Q: What does DFT (r2SCAN) give for Ca2RhF8(001) in C2/m, no. 12 (8.5 Å slab)?
A: The conduction band minimum below the vacuum level is 6.05 eV.

Task: estimate the rev-vdW-DF2 result for the (100) surface of AgInSe2 in Pna21 (14.6 Å film).
Answer: conduction band minimum below the vacuum level 5.08 eV